Computed values

MACE-MPA-0 (machine-learned potential) gives BiSbTe3 (space group #71) (remark: doubtful: it relaxed to a cell whose proportions differ from the given one's by over 8%) a lowest optical phonon frequency at Γ (imaginary shown as negative) of 12.95 cm-1.
DFT (PBEsol) predicts that ordered Hf0.75Zr0.25N (space group #12) has a lowest optical phonon frequency at Γ (imaginary shown as negative) of 123.1 cm-1.
PET-OMat-S (machine-learned potential) gives ordered PtIn1.5Al0.5 (space group #65) a lowest optical phonon frequency at Γ (imaginary shown as negative) of 49.96 cm-1.
PET-OMat-S (machine-learned potential) predicts that Co2AgCu4 (space group #12) has a lowest optical phonon frequency at Γ (imaginary shown as negative) of 82.88 cm-1.
DFT (PBEsol) predicts that Ru2PtNi2Al5 (space group P4/mmm) has a lowest optical phonon frequency at Γ (imaginary shown as negative) of 68.59 cm-1.
DFT-LDA gives MgCdZn2O4 (space group #156) a lowest optical phonon frequency at Γ (imaginary shown as negative) of 46.94 cm-1.
EAM (force field) predicts that TiCu2Al (space group P4mm) (remark: doubtful: it relaxed to a cell whose proportions differ from the given one's by over 8%) has a lowest optical phonon frequency at Γ (imaginary shown as negative) of 151.4 cm-1.
PET-OMAD-S (machine-learned potential) gives ordered Zr0.5Ti0.5C (space group #59) a lowest optical phonon frequency at Γ (imaginary shown as negative) of 196.0 cm-1.
DFT (PBE) predicts that LiNiO6I (space group P312) has a lowest optical phonon frequency at Γ (imaginary shown as negative) of 149.1 cm-1.
SevenNet-l3i5 (machine-learned potential) gives CuCrF4 (space group #65) a lowest optical phonon frequency at Γ (imaginary shown as negative) of 59.75 cm-1.
PET-MAD-S 1.6 (machine-learned potential) predicts that GaAl4P3As2 (space group #44) has a lowest optical phonon frequency at Γ (imaginary shown as negative) of 83.24 cm-1.
MACE-MPA-0 (machine-learned potential) gives TaRu2Al (space group P4/mmm) a lowest optical phonon frequency at Γ (imaginary shown as negative) of 136.3 cm-1.
PET-OMat-S (machine-learned potential) gives ordered In0.75Ga0.25Sb (space group #8) a lowest optical phonon frequency at Γ (imaginary shown as negative) of 24.97 cm-1.
SevenNet-l3i5 (machine-learned potential) predicts that InGa4As5 (space group Imm2) has a lowest optical phonon frequency at Γ (imaginary shown as negative) of 54.85 cm-1.
DFT (PBEsol) gives IrCoSi2 (space group #4) a lowest optical phonon frequency at Γ (imaginary shown as negative) of 114.3 cm-1.
PET-OMat-S+D3(BJ) (machine-learned potential) predicts that PTeAsSe2 (space group #8) has a lowest optical phonon frequency at Γ (imaginary shown as negative) of 43.66 cm-1.
MACE-MPA-0 (machine-learned potential) predicts that RuFe2Pd (space group #123) (remark: not the ground state) has a lowest optical phonon frequency at Γ (imaginary shown as negative) of 112.1 cm-1.
EAM (force field) predicts that Pt2AgCu3 (space group Amm2) has a lowest optical phonon frequency at Γ (imaginary shown as negative) of 101.2 cm-1.
MACE-MPA-0 (machine-learned potential) predicts that Fe3Co2Ni (space group P4/mmm) has a lowest optical phonon frequency at Γ (imaginary shown as negative) of 134.5 cm-1.
PET-MAD-S 1.6 (machine-learned potential) gives ordered In0.8Ga0.2P (space group #44) a lowest optical phonon frequency at Γ (imaginary shown as negative) of 57.15 cm-1.
MACE-MPA-0 (machine-learned potential) gives MnTiSb2 (space group #164) a lowest optical phonon frequency at Γ (imaginary shown as negative) of 108.8 cm-1.
MACE-MPA-0+D3(BJ) (machine-learned potential) predicts that ordered InSe0.75S0.25 (space group #6) has a lowest optical phonon frequency at Γ (imaginary shown as negative) of 45.86 cm-1.
DFT (PBEsol) predicts that ordered AlP0.2As0.8 (space group #160) has a lowest optical phonon frequency at Γ (imaginary shown as negative) of 51.34 cm-1.
PET-OMAD-S (machine-learned potential) gives In2PSb (space group R3m) a lowest optical phonon frequency at Γ (imaginary shown as negative) of 41.40 cm-1.